## gaseous Zn(tBu)⁻, singlet, anion of: (tert-butyl)zinc
ωB97X-D3(BJ) results
Zn-C distance (center to ligand): 2.244 Å

## gas-phase reaction Zn(CH<sub>3</sub>)<sub>2</sub> + CH<sub>3</sub>OH → Zn(CH<sub>3</sub>O)(CH<sub>3</sub>) + CH<sub>4</sub>
ωB97X-D3(BJ) results
Zn-C distance (reacting bond in the first reactant): 1.94 Å
Zn-C Mayer bond order (reacting bond in the first reactant): 1.01
Hirshfeld charge on the Zn in the first reactant: 0.48 e
H-O distance (reacting bond in the second reactant): 0.96 Å
H-O Mayer bond order (reacting bond in the second reactant): 0.98

## gaseous Zn(C2H5)(dmap), dmap: 1-dimethylamino-2-propoxide
PBE0-D3(BJ) results
Zn-C distance (centre to ligand): 1.941 Å
Zn-N distance (centre to ligand): 2.262 Å
Zn-O distance (centre to ligand): 1.828 Å
intrinsic atomic orbital charge on the central Zn: 1.29 e
Bader charge on the central Zn: 1.00 e

## the gas-phase ligand exchange Pt(CH3)2(CO)2 + Zn(C2H5)2 → Pt(C2H5)(CH3)(CO)2 + Zn(C2H5)(CH3)
ωB97X-D3(BJ) results
Zn-C distance (new bond in the second product): 1.94 Å
Zn-C Mayer bond order (new bond in the second product): 1.01
Hirshfeld charge on the Zn in the second product: 0.48 e

## gaseous ZnMeI⁻, doublet, anion of: iodo(methyl)zinc
ωB97X-D3(BJ) results
Zn-C distance: 2.035 Å
Zn-I distance: 2.671 Å
C-Zn-I angle: 115 degrees

## gaseous ZnEt(SMe), name: ethyl(methanethiolato)zinc
ωB97X-D3(BJ) results
Zn-C distance (center to ligand): 1.948 Å
Zn-S distance: 2.166 Å
C-Zn-S angle: 180 degrees

## gaseous ZnEt2, name: diethylzinc (DEZ)
ωB97X-D3(BJ) results
Zn-C distance (center to ligand): 1.955 Å
C-Zn-C angle: 180 degrees

## gaseous [ZnMe(SH)]2
PBE0-D3(BJ) results
Zn-C distance (centre to ligand): 1.940 Å
Zn-S distance (centre to ligand): 2.371 Å
intrinsic atomic orbital charge on the central Zn: 1.22 e
Bader charge on the central Zn: 0.88 e
distance between the two central atoms: 3.020 Å

## the gas-phase ligand exchange ZnCl2 + Zn(C2H5)2 → Zn(C2H5)Cl + Zn(C2H5)Cl
ωB97X-D3(BJ) results
Zn-C distance (new bond in the product): 1.94 Å
Zn-C Mayer bond order (new bond in the product): 1.04
Zn-Cl distance (new bond in the product): 2.11 Å
Zn-Cl Mayer bond order (new bond in the product): 1.02
Hirshfeld charge on the Zn in the product: 0.50 e

## gaseous ZnEt(NCO)⁺, doublet, cation of: ethyl(isocyanato)zinc
ωB97X-D3(BJ) results
Zn-C distance (center to ligand): 2.119 Å
Zn-N distance: 1.775 Å
C-Zn-N angle: 174 degrees

## gaseous ZnEtI⁺, doublet, cation of: ethyliodozinc
ωB97X-D3(BJ) results
Zn-C distance (center to ligand): 2.152 Å
Zn-I distance: 2.366 Å
C-Zn-I angle: 178 degrees

## gaseous Zn(nBu)Cl
PBE0-D3(BJ) results
Zn-C distance (centre to ligand): 1.927 Å
Zn-Cl distance (centre to ligand): 2.096 Å
intrinsic atomic orbital charge on the central Zn: 1.20 e
Bader charge on the central Zn: 0.91 e